Computed values

silanol-terminated α-quartz SiO<sub>2</sub>(0001) slab (geminal SiOH: 9.7 nm⁻²), N atom (in C12H33HfN4; bonded to 2 C and Hf; one of 3 alike) of reacted Hf(NEtMe)4 (turned into C12H33HfN4 (with H from the slab, on O)), at a coverage of 0.70/nm²
functional: r²SCAN on r²SCAN+rVV10 geometries
remark: other products may be lower
Bader atomic charge q(N) in the electronic ground state: -1.29 e
Bader charge on N in the core-hole state, including the charge of the hole: -1.20 e
adsorbate's uptake of Bader electrons in response to core ionisation (overstates the charge transfer): 0.08
range of initial-state N 1s core-level shifts among like atoms (max − min): 0.32 eV

β-Si<sub>3</sub>N<sub>4</sub> (0001) with surface densities of 6.0 nm⁻² for NH<sub>2</sub> and 6.0 nm⁻² for NH, N atom (in Cl4H5HfN3Ta; bonded to 2 H, Ta and Hf) of the adsorbed product of the step Hf-N-H* + TaCl5 → Hf-N-TaCl4* + HCl (earlier: HfCl4 binds at N-H and loses Cl as HCl, then NH3 replaces the grafted group's Cl with NH2, releasing HCl (three times)), at a coverage of 0.67/nm²
functional: r²SCAN on r²SCAN+rVV10 geometries
remark: the product may have lower forms
Bader atomic charge q(N) in the electronic ground state: -1.43 e
Bader charge on N in the core-hole state, including the charge of the hole: -1.31 e
adsorbate's uptake of Bader electrons in response to core ionisation (overstates the charge transfer): 0.19

GaN, complex formed by Mg replacing Ga and B replacing Ga (Mg<sub>Ga</sub>–B<sub>Ga</sub>), net charge -1 e
functional: r²SCAN
q<sub>Bader</sub>(N) for one atom 1.0 Å from the defect center: -1.88 e
mean Bader charge on 2 N atoms at 2.3 Å from the defect centre: -1.71 e
mean Bader charge on 2 N atoms at 2.6 Å from the defect centre: -1.72 e
q<sub>Bader</sub>(Ga) for one atom 2.6 Å from the defect center: 1.59 e
mean Bader charge on 3 Ga atoms at 2.7 Å from the defect centre: 1.59 e
q<sub>Bader</sub>(N) for one atom 3.1 Å from the defect center: -1.72 e

AlN, complex formed by a vacant N site and Mg replacing Al (Va<sub>N</sub>–Mg<sub>Al</sub>), net charge 0 e
functional: r²SCAN
remark: the vacancy's electrons may be shared out unevenly
mean Bader charge on 2 N atoms at 3.7 Å from the defect centre: -2.40 e
mean Bader charge on 2 Al atoms at 3.7 Å from the defect centre: 2.40 e